Calculated properties

r2SCAN run on amorphous InGaZnO4 of low density (4.75 g/cm³), O atom (bonded to 1 In and 2 Ga; 2.95 Å from the defect) at an O vacancy holding one H (charge -1; as H on metal; the missing O was bonded to 2 In and 1 Ga; nearest metals Ga at 1.7 Å, In at 2.6 Å, Ga at 3.2 Å, Zn at 3.3 Å and In at 3.5 Å) (remark: such values missed their lab check; a learned potential made the glass; it may ionize in a larger cell; metals trap two of the electrons, and in HSE06 such forms are almost never as stable as charge +1) finished: NQCC C_Q for ¹⁷O = 5.50 MHz, electric field gradient asymmetry parameter = 0.36